{"compound": "ScSiY", "space_group": "I4/mmm, #139", "system": "(001)-oriented surface, thickness t = 7.6 Å", "method": "DFT-HSE06", "work function Φ [eV]": 2.57}
{"compound": "InMg2Y3", "space_group": "P-3m1, #164", "method": "PET-MAD-S 1.6 (machine-learned potential)", "heat of formation [eV atom⁻¹]": -0.34}
{"compound": "Na2PS4Tl", "space_group": "I-42m, #121", "method": "HISS+SOC", "calculated E_g [eV]": 3.76}
{"compound": "carborundum", "space_group": "R3m, #160", "system": "sheet, 2L", "method": "DFT (LDA)", "remark": "doubtful", "CBM depth below vacuum [eV]": 3.04, "observed": "SiC (4H, P63mc): electron affinity 3.1 eV"}
{"compound": "FeScZr2", "system": "(001) film, about 8 Å thick, orientation given in the ordered crystal's axes, with ruthenium in place of the outermost iron", "method": "DFT-HSE06", "DOS near E_F (about ±0.2 eV) [states/eV per atom]": 0.891}
{"compound": "2H-LiS2Ta", "system": "Mg_Li defect, 1-in-8 replacement", "method": "DFT-r2SCAN", "unit-cell parameter a [Å]": 3.345, "unit-cell parameter c [Å]": 12.99, "average bond length at the dopant site (6 nearest neighbors) [Å]": 2.549, "volume change per atom [%]": 0.525}
{"compound": "Ag8CuIn5", "space_group": "P3m1, #156", "method": "r2SCAN+rVV10", "DOS near E_F (about ±0.4 eV) [states/eV per atom]": 0.305}
{"compound": "Al9CaSr2", "space_group": "R-3m, #166", "system": "neutral V_Al defect (site 3 of 3), vs. pure elements, 48 atoms/cell", "method": "DFT-r2SCAN", "formation energy E_f [eV]": 0.99}
{"compound": "Ag2CuSnS4", "space_group": "I-4", "system": "neutral O interstitial, 32-atom cell, from the pure elements", "method": "DFT-HSE06", "remark": "doubtful: it includes the strain energy of another functional's geometry", "formation energy E_f [eV]": -0.26}
{"compound": "Mg8PSe7", "space_group": "Imma, #74", "system": "middle dopant pair", "method": "CHGNet 0.3.0 (machine-learned potential)", "defect–defect interaction energy (negative if attractive) [eV]": 0.057}
{"compound": "Al3Fe3Mn2", "space_group": "Immm, #71", "system": "(010)-oriented surface, thickness t = 7.9 Å", "method": "MACE-MPA-0 (machine-learned potential)", "surface energy per unit area [J/m^2]": 1.92}
{"compound": "In3S6Sc", "space_group": "P21/m, #11", "system": "(010)-oriented surface, thickness t = 3.8 Å", "method": "r2SCAN+D3(BJ)-ATM", "CBM depth below vacuum [eV]": 4.68}
{"compound": "ordered Mg0.5Zn0.5GaAlO4", "space_group": "Imm2, #44", "system": "neutral H_i defect, cell size N_atoms = 28", "method": "PBE0", "calculated widest DOS gap near the Fermi level E_F [eV]": 3.366, "calculated E_gap (HOMO-LUMO) [eV]": 3.366, "total magnetic moment per cell [μB]": 1, "largest single-site spin moment (m_max) [μB]": 0.341}
{"compound": "Fe3MnN4", "space_group": "I-42m, #121", "system": "neutral Fe_Mn defect, vs. pure elements, 32 atoms/cell", "method": "PET-OMat-S (machine-learned potential)", "formation energy E_f [eV]": 0.44}
{"compound": "Ag12AuSn3", "space_group": "Amm2, #38", "system": "Zn_Sn defect (site 1 of 2), 1-in-6 replacement", "method": "DFT-r2SCAN", "ΔE_sub [eV]": -0.03}
{"compound": "IrRhSiZn", "space_group": "F-43m, #216", "system": "(110)-oriented surface, thickness t = 10.4 Å", "method": "r2SCAN+D3(BJ)+SOC", "calculated E_g [eV]": 0.00}
{"compound": "Ti6In2N", "space_group": "P-3m1", "system": "neutral In vacancy, 27-atom cell", "method": "DFT-HSE06", "DOS near E_F (about ±0.4 eV) [states/eV per atom]": 0.821}
{"compound": "AlPdRhZn", "space_group": "P4mm, #99", "system": "(110)-oriented surface, thickness t = 8.5 Å", "method": "DFT-HSE06", "remark": "doubtful: it includes the strain energy of another functional's geometry", "surface energy per unit area [J/m^2]": 1.64}
{"compound": "Y3Sc2", "space_group": "R-3m", "system": "(11-20) surface, 6.8 Å film", "method": "PET-OMat-S (machine-learned potential)", "surface energy per unit area [J/m^2]": 1.00}
{"compound": "FeV2W", "space_group": "Fm-3m, #225", "system": "(110)-oriented surface, thickness t = 4.2 Å", "method": "HSE12", "calculated E_g [eV]": 0.00}
{"compound": "CMoNNb", "space_group": "P-6m2, #187", "system": "neutral C_N defect, cell size N_atoms = 32", "method": "DFT-r2SCAN", "DOS near E_F (about ±0.4 eV) [states/eV per atom]": 0.378}
{"compound": "ScZr8", "space_group": "P6/mmm, #191", "system": "(10-10)-oriented surface, thickness t = 22.3 Å", "method": "DFT-PBEsol", "surface energy per unit area [J/m^2]": 1.97}
{"compound": "CsGdS2", "space_group": "R-3m, #166", "method": "DFT-r2SCAN", "largest single-site spin moment (m_max) [μB]": 7.004}
{"compound": "dimanganese boride", "space_group": "I4/mcm, #140", "system": "Co_Mn defect, 1-in-16 replacement", "method": "OFR2", "remark": "doubtful: it includes the strain energy of another functional's geometry", "ΔE_sub [eV]": 0.04}